Computed values

1. Ti5Os (space group Cmmm): r²SCAN ρ 7.28 g/cc, energy relative to competing phases 30 meV per atom, cohesive energy (E_coh) 5.52 eV atom⁻¹, N(E_F) 1.10 per eV per atom
2. orthorhombic YCrO3 (100) surface: r²SCAN adsorption energy of the undissociated H2 molecule with the r²SCAN meta-GGA -0.17 eV
3. K3Mg2Cl7 (space group I4/mmm): r2SCAN+rVV10 magnetic moment 0.00 μB/atom
4. Zn4BeS5 (space group I-4m2): DD-RSH-CAM with spin-orbit coupling theoretical electronic band gap 4.43 eV
5. Zn2SnSiN4 (010) surface (space group Pmn2_1): r2SCAN+rVV10 ionization potential (IP) 5.43 eV
6. Fe3Co4Ga (space group P4/mmm), (001) surface: r²SCAN E_surf 2.54 J m⁻²
7. Ta2Cr3Si (space group P63/mmc): r²SCAN magnetic moment 0.00 μB/atom
8. Sb4Se3S3 (space group Pmc2_1), substitutional Pd impurity at the Sb site: the study of a defect (r2SCAN+rVV10, against HSE06's band edges) energy of formation of the defect with the Fermi energy at the gap centre, in the growth limit that favours it 0.50 eV
9. SrNb2O4 (space group Pbcm): G0W0@r2SCAN (with r2SCAN's spin-orbit coupling added) theoretical smallest direct gap from G0W0 with spin-orbit coupling 2.26 eV, theoretical G0W0+SOC direct–fundamental gap difference 0.34 eV
10. ScNiP (space group Pnma): r²SCAN average volume per atom 13.8 A^3/atom
11. AgZnGaSe3 (011) surface (space group C222): r2SCAN+rVV10 E_surf 0.45 J m⁻²
12. LuBiO4 (space group P2/c): r²SCAN shear modulus μ 31 GPa, Young's modulus E 87 GPa
13. ZnSn2As3 (space group Cc), (010) surface: r²SCAN adsorption energy of the undissociated H2 molecule with the r²SCAN meta-GGA -0.05 eV
14. LaP7 (space group P2_1/c), substitutional Ca impurity at the La site: the study of a defect (r2SCAN, against HSE06's band edges) energy of formation of the defect with the Fermi energy at the gap centre, in the growth limit that favours it 0.68 eV
15. Sr3Ga3Ge2SbO14 (space group P321): r²SCAN magnetic moment 0.00 μB/atom
16. NiZnSn (space group F-43m): r²SCAN average volume per atom 16.9 A^3/atom